Simulation summary

- reaction Mo((CH3)3CN)2Cl2* → Mo(CH3C(CH2)(CH3)N)((CH3)3CN)Cl2* + H* on Mo(110) precovered with 6.8 N per nm², surface cell area 1.75 nm²: harmonic transition-state theory on RPBE//rev-vdW-DF2 (remark: the surface itself rearranges; the layer rearranges into a higher form than its reference, and a lower one may exist) log10 of the backward rate constant in site⁻¹ s⁻¹ at 300 °C and unit coverages 2.7, log10 of the reactive sticking probability at 300 °C, assuming no blocking by the layer -19.3